Compound	Symmetry	Method	Result
GeLa2Si2	Cmcm, #63	HSE06	maximum magnitude of the atomic-sphere moment μ(La) 0.12 μ_B
Cl4CrCs2F2	C2/m, #12	r2SCAN+U+rVV10	average electron effective mass 9.80 mₑ
Mg2Pd3Sc2	R-3m, #166	r2SCAN	reflectivity for light of wavelength 450 nm 42 %; reflectivity for light of wavelength 550 nm 51 %; reflectivity for light of wavelength 633 nm 65 %; reflectivity for light of wavelength 650 nm 66 %
Co3Ga2Nb	P4/mmm, #123	r2SCAN	mean Bader charge on niobium atoms 0.87 e; mean Bader charge on cobalt atoms -0.45 e; mean Bader charge on gallium atoms 0.24 e
AgCa3Sn	Cmcm, #63	r2SCAN	interband contribution to ε_2 at 3 eV 6.1; interband contribution to ε_2 at 5 eV 4.3
AlB	R3m, #160	r2SCAN	interband contribution to ε_2 at 3 eV 9.1; interband contribution to ε_2 at 5 eV 3.2
HfRhPdGa	F-43m	r2SCAN	λ_dip (reflectance) 610 nm; reflectance at the dip minimum 33 %
Ba2OF2	Ibam	r2SCAN	formation enthalpy -3.5 eV atom⁻¹
NaCaUBr6	P-31c	r2SCAN+U	electron DOS mass m_de 3.3 mₑ; electron effective density of states (Nc) at room temperature 1.5e+20 per cm³; energy offset of the next same-spin conduction band 0.00 eV; energy separation to the opposite-spin conduction band minimum 0.43 eV; valence band DOS mass 34 mₑ; effective DOS N_v (T = 300 K) 5.1e+21 per cm³
K4RhO4	C2/m	r2SCAN	electron DOS mass m_de 12 mₑ; electron effective density of states (Nc) at room temperature 9.9e+20 per cm³; energy offset of the next same-spin conduction band 0.00 eV; m_h* 27 mₑ; valence band DOS mass 15 mₑ; effective DOS N_v (T = 300 K) 1.4e+21 per cm³
In4PdPtY2	Amm2, #38	r2SCAN	maximum ρλ over the transport axes 32.5 ×10⁻¹⁶ Ω m²
Ag6W3O8(TeO3)4	C2/c	r2SCAN	bandgap pressure coefficient α_P -16.8 meV/GPa; computed ∂E_g/∂(ln V) 0.86 eV; computed direct band gap deformation potential ∂E_g,dir/∂ln V 0.67 eV; bulk modulus B 51.1 GPa
HfNiPtSc	F-43m, #216	r2SCAN	plasma frequency ω_p 5.47 eV; Fermi-surface rms average of v_F 5.06 ×10⁵ m/s; product of electrical resistivity ρ and carrier mean free path λ 8.63 ×10⁻¹⁶ Ω m²
BaSb2Sc2	I4/mmm, #139	r2SCAN+rVV10	C11 76.0 GPa; C12 29.7 GPa; C13 25.7 GPa; C33 56.9 GPa; C44 21.3 GPa; C66 18.9 GPa
Cr3FePd12	P4/mmm, #123	r2SCAN	d(log moment)/d(log volume) 0.49; bulk modulus B 171 GPa
CuGa5	P21/m, #11	r2SCAN	3d-projected local density of states at the Fermi level per eV per copper atom 0.11; 4s-projected local density of states at the Fermi level per eV per gallium atom 0.085; 4p-projected local density of states at the Fermi level per eV per gallium atom 0.24